Calculated properties

HgMn5Br12 [No. 12] was studied in r2SCAN+U+rVV10, where its E_f equals -1.13 eV atom⁻¹.
Within HSE06 hybrid DFT, Cs3NbOS3 [No. 160] is found to have a theoretical bandgap of 3.74 eV.
Within r2SCAN meta-GGA, Ti5AgSn3 [No. 193] is found to have a mean Bader atomic volume of titanium of 12.6 Å^3, a mean Bader atomic volume of silver of 20.2 Å^3 and a mean Bader atomic volume of tin of 27.8 Å^3.
Within r2SCAN meta-GGA, AgSn2GeSe4 [P2/m] is found to have a R at λ = 450 nm of 52 %, a R at λ = 550 nm of 56 %, a R at λ = 633 nm of 55 % and a R at λ = 650 nm of 55 %.
K3NaNp2Se6 [No. 12] was studied in r2SCAN+rVV10, where its electron DOS effective mass equals 16 mₑ, its effective density of states in the conduction band at 300 K equals 1.6e+21 cm^-3, its energy separation to the next conduction band of the same spin equals 0.08 eV, its hole mass equals 8.4 mₑ, its DOS effective mass m*_DOS (holes) equals 4.2 mₑ and its effective density of states for holes at T = 300 K equals 2.2e+20 cm^-3.
YZn2Sn [No. 123] was studied in r2SCAN meta-GGA, where its first-neighbor distance r(Y–Sn) equals 3.07 Å and its distance between nearest zinc atoms equals 3.07 Å.
La4SnSbS2 [No. 10] was studied in r2SCAN+rVV10, where its mean atoms-in-molecules (AIM) charge on La equals 1.57 e, its mean atoms-in-molecules (AIM) charge on Sn equals -1.70 e, its mean atoms-in-molecules (AIM) charge on Sb equals -1.63 e and its mean atoms-in-molecules (AIM) charge on S equals -1.48 e.
Within r2SCAN+rVV10, Rb2Ga2P2S9 [No. 31] is found to have a bulk/shear modulus ratio of 2.39, a vl of 3.26 km s⁻¹, a shear sound velocity of 1.69 km s⁻¹, an average speed of sound of 1.89 km s⁻¹, a Debye temp. of 188 K and a minimum lattice thermal conductivity of 0.41 W/mK.